DFT results

Calculations on Mn<sub>Ti</sub> in Ti<sub>2</sub>NbSi<sub>2</sub> (P4/mbm, tetragonal) (sublattice concentration 1/12) with r2SCAN+rVV10 yield a density of states within about 0.4 eV of the Fermi level of 0.484 states/eV per atom, a spin polarisation near the Fermi level of 6.38 %, a net spin moment of the cell of 2.46 μB and a largest spin moment on one atom of 3.184 μB.
Calculations on SnPbGeBr<sub>6</sub> (P312, trigonal) with DFT-HSE06 (remark: doubtful: it includes the strain energy of another functional's geometry) yield an energy of mixing from Pb2GeBr6 and Sn2GeBr6 in the P-31m structure of -0.184 meV/atom.